Computed values

[HSE06] corundum (aluminium oxide), H interstitial complexed with a C dopant on an Al site, charge +1, spin 1/2, about C1 symmetry, nucleus: H with 1 O at 0.98 Å, part of the defect, 2.16 Å from the atom with the most spin (remark: this charge is never the stable one): weakest principal component of the ¹H hyperfine interaction = -1.84 MHz, ¹H hyperfine parameter A_2 (principal values ordered by magnitude) = -5.82 MHz, strongest principal component of the ¹H hyperfine interaction = 8.20 MHz
[HSE06] β-Ga2O3 [C2/m], C on O's site next to interstitial H, charge 0, spin 1/2, on the O site with 3 Ga at a mean 1.91 Å, about Cs symmetry, nucleus: H with 1 C at 1.08 Å, part of the defect, 1.08 Å from the atom with the most spin (remark: this charge is never the stable one): weakest principal component of the ¹H hyperfine interaction = -12.0 MHz, ¹H hyperfine parameter A_2 (principal values ordered by magnitude) = -40.3 MHz, strongest principal component of the ¹H hyperfine interaction = -72.4 MHz